Calculated properties

Y2Pt2Sn in P4/mbm / GGA-PBEsol / cell parameter a 7.624 angstrom / lattice parameter c 3.679 angstrom
HgLiFrSe2 in I-4m2, no. 119 / PET-MAD-S 1.6 (machine-learned potential) / B_0 25 GPa
RuCaAsF in P4/nmm, no. 129, (1 0 0) surface, 8.1 Å slab / GGA-PBEsol / electronic DOS in a window of about ±0.2 eV centered on the Fermi energy 0.404 states/eV per atom
Sb4TeSe3Br4 in P3m1, no. 156 / rVV10 / E_form -0.5 eV atom⁻¹
CoRhLa6 in R-3, no. 148, (11-20) surface, 10.1 Å slab / HSE (remark: doubtful: it includes the strain energy of another functional's geometry) / surface energy per unit area 0.8 J/m2
VTi2Ge6 in C222, no. 21 / GGA-PBEsol / electronic DOS in a window of about ±0.2 eV centered on the Fermi energy 0.385 states/eV per atom / G_VRH 106.2 GPa / Hill-averaged Young's modulus 252.4 GPa / Poisson's ratio (Hill) 0.188 / longitudinal wave velocity of the polycrystalline aggregate 6.219 km/s / S-wave velocity of the polycrystalline material 3.854 km/s
AlFeCu2O4 in P-3m1, no. 164, (11-20) surface, 5.6 Å slab / r²SCAN / net magnetic moment μ 0.6 μB/atom
Zn2CaO3 in Immm, no. 71 / HSE / cell parameter a 3.174 angstrom / unit-cell edge length b 4.260 angstrom / lattice parameter c 10.34 angstrom / mass density 5.197 g cm⁻³ / mean nearest-neighbour (NN) spacing 2.071 angstrom / average distance d_avg from Ca to the 8 nearest atoms 2.580 angstrom
Mg2Pb2SnS5 in R3m, (11-20) surface, 5.9 Å film / HISS / calculated energy band gap 1.4 eV
Ti4AuZn in P4/mmm / HISS / electronic DOS in a window of about ±0.4 eV centered on the Fermi energy 0.424 states/eV per atom
Au2SrP in I-4m2, no. 119, Te atom occupying a P lattice site, 1-in-9 replacement / r²SCAN / cell parameter a 4.404 angstrom / lattice parameter c 9.811 angstrom / average distance from the impurity site to the 4 nearest atoms 2.772 angstrom / change in cell volume per atom 3.209 %
PtSrRa2O6 in Fm-3m, no. 225 / HSE / calculated energy band gap 0.0 eV
Hg2CdS3 in Cm, no. 8, neutral Hg vacancy, 30-atom simulation cell, with respect to the elemental phases / MACE-MPA-0 (machine-learned potential) / defect formation enthalpy ΔH_f 1.8 eV
In2Zn3Ge3N8 in Pm, no. 6, C atom occupying a N lattice site (site 2 of 8), 1-in-16 replacement / SG4 / calculated maximum gap around the Fermi energy 0.344 eV / calculated occupied-unoccupied gap 0.000 eV
CdMg5Ir8Si2 in Amm2, no. 38 / r²SCAN / E_form -0.4 eV atom⁻¹
A15 SnV3 in Pm-3n, no. 223, Ir atom occupying a vanadium lattice site, 1-in-24 replacement / r2SCAN+SOC / electronic DOS in a window of about ±0.4 eV centered on the Fermi energy 1.053 states/eV per atom
Ni8CuSn2Sb in Cm, neutral Cu vacancy, 48-atom cell / HISS / electronic DOS in a window of about ±0.4 eV centered on the Fermi energy 0.382 states/eV per atom
LiTaRuSi in F-43m, (110) surface, 14.8 Å film / r2SCAN+SOC / vacuum work function 3.6 eV
GaAlMg2Te2Se3 in C2/m, no. 12 / PET-OMAD-S+D3(BJ) (machine-learned potential) / B_0 45 GPa
Mg9Ca2Ba in C2/m, no. 12, Cu atom occupying a Mg lattice site (site 2 of 3), 1-in-27 replacement / PET-OMat-S (machine-learned potential) / energy of substitution 0.2 eV
Sc3Ru3BP2 in P-62m, (10-10) surface, 16.9 Å film / r²SCAN / mean nearest-neighbour (NN) spacing 2.441 angstrom / film thickness (nucleus to nucleus) 15.60 angstrom / shortest interatomic contact 2.273 angstrom
Mo2W3S5Se5 in Cm, no. 8, neutral S-on-Se antisite defect (site 2 of 5), 30-atom simulation cell, with respect to the elemental phases / rVV10 / defect formation enthalpy ΔH_f -0.5 eV
Pt4Zn3Ga in I4/mmm, (100) surface, 8.0 Å film / HISS / electronic DOS in a window of about ±0.2 eV centered on the Fermi energy 0.243 states/eV per atom
Co2Ni3 in R-3m, (10-11) surface, 8.4 Å film / PET-OMat-S (machine-learned potential) / surface energy per unit area 2.5 J/m2